TiRuO₄ [P4̄2₁m] was studied in r2SCAN meta-GGA, where its a equals 4.611 Å and its lattice parameter c equals 5.913 Å.
Within DFT (PBEsol), a (112̄0)-oriented surface of MgSiN₂ [R3m] (9.2 Å film) is found to have an E_surf of 1.03 J/m².